Simulation summary

MgZn3SeTe3 in P3m1, on the lattice of MgCd3SeTe3
functional: AK13
calculated smallest valence-to-conduction band gap at the same k-point: 1.467 eV

MgC2 (magnesium acetylide) in P42/mnm, +1.5% (110) biaxial strain, out-of-plane dimension fixed
functional: mTASK
calculated smallest valence-to-conduction band gap at the same k-point: 4.037 eV

ordered CsAl0.5Ga0.5C2O6 in P-1, -2% uniaxial deformation along [100]
functional: HSE06 hybrid DFT
calculated smallest valence-to-conduction band gap at the same k-point: 6.236 eV
optical transition energy (median): 14.85 eV

Ti2SnPtS8 in P3m1, -0.8% equibiaxial strain in (0001)
functional: HSE06 hybrid DFT
calculated smallest valence-to-conduction band gap at the same k-point: 1.308 eV

SiC (silicon carbide) in P3m1, +0.75% [11-20]/[0001] shear strain
functional: mBJ
calculated smallest valence-to-conduction band gap at the same k-point: 3.856 eV
experimental value: unstrained SiC (cubic, F-43m): smallest direct gap = 6.0 eV (300 K)

ordered Hf0.25Ti1.75N2O in Imm2
functional: DD-PBE0
calculated smallest valence-to-conduction band gap at the same k-point: 1.635 eV

C4H6I2N2Zn in Cmcm, external pressure of 2 GPa
functional: DD-PBE0+SOC
calculated smallest valence-to-conduction band gap at the same k-point: 5.988 eV

Pb7S3Se3Te in R3m, +2% equibiaxial strain in (0001)
functional: HSE06 hybrid DFT
calculated smallest valence-to-conduction band gap at the same k-point: 0.854 eV